Crystal & Case & Theory & Remark & IAO partial charge on F in the ground state [e] \\
\hline
non-crystalline HfO2 layer over a non-crystalline InGa3Zn2O8 underlayer & added F atom (bonded to 3 Hf at 2.20 to 2.31 Å; 2.1 Å into the amorphous HfO2 from the interface) at an O vacancy with added 2 F (charge 0; 1.4 Å into the amorphous HfO2 from the interface) in a stack & hybrid DFT (HSE06) & one small model of the interface; includes a wider rearrangement of the stack & -0.49 \\